Computed values

Crystal, Symmetry, observed, Theory, E_form [eV atom⁻¹]
Ba2Bi2Te, Immm, -, r2SCAN+rVV10, -1.09
tetragonal SrZn3O4, I-42m, -, hybrid DFT (HSE06), -1.76
hexagonal LiPt, P-6m2, -, DFT (r2SCAN), -0.64
cubic HgGa2O4, Fd-3m, -, hybrid DFT (HSE06), -1.44
hexagonal Hg5Al, P6_3/mmc, -, DFT (r2SCAN), 0.08
LiGa3, P63/mmc, -, DFT (r2SCAN), -0.13
Hf2OsSi2, P4/mbm, -, DFT (r2SCAN), -0.89
orthorhombic Ti3ZnB4, Pmmm, -, DFT (r2SCAN), -0.89
PaSbO4, I41/amd, -, DFT (r2SCAN), -2.71
langasite-type La3Ga5SnO14, -, -, DFT (r2SCAN), -2.65
tetragonal BaPb3S4, I4/mmm, -, r2SCAN+rVV10, -1.10
CaAuZn2P2, P63/mmc, -, DFT (PBEsol), -0.55
cubic MgHfIr2, Fm-3m, -, DFT (r2SCAN), -0.91
TiTc2Ge, Fm-3m, -, DFT (r2SCAN), -0.41
half-Heusler NbCoSb, F-43m, -, DFT (r2SCAN), -0.20
cubic TcFeOsGe, F-43m, -, DFT (r2SCAN), 0.00
tetragonal Cs3PdF5, P4/mmm, -, r2SCAN+rVV10, -2.44
AgP3, I-42d, AgP3 (phase not stated): formation enthalpy = -16.6 kcal/mol (298 K), DFT (r2SCAN), 0.08
NbIrSn, F-43m, -, DFT (LDA), -0.54
Ga2Se3, R-3m, "Ga2Se3 (cubic, F-43m): formation enthalpy = -408.8 kJ/mol, or -0.8474 eV/atom (298 K)", r2SCAN+rVV10, -0.53
cubic Na16PdO7, Fm-3m, -, DFT (r2SCAN), -1.11
hexagonal Zr5Si3P, P6_3/mcm, -, DFT (r2SCAN), -1.03
rhombohedral BaHf(BO3)2, R-3, -, DFT (r2SCAN), -3.21
orthorhombic NaBa3SiSb, Pmn2_1, -, r2SCAN+rVV10, -0.74
BaZnPF, P4/nmm, -, hybrid DFT (HSE06), -2.03
K3SbO3, R3m, -, r2SCAN+rVV10, -1.55
rhombohedral HfHCl, R-3m, -, r2SCAN+rVV10, -1.23
trigonal Cu2MgThSe4, P-3m1, -, DFT (r2SCAN), -1.03
tetragonal AuTh2N2, I4/mmm, -, DFT (PBEsol), -1.43
NaAlS2, I4/mcm, -, DFT (r2SCAN), -1.38
hexagonal MnMoN2, P6_3/mmc, -, DFT (r2SCAN), -0.65
orthorhombic Ba2Bi3, Immm, -, r2SCAN+rVV10, -0.95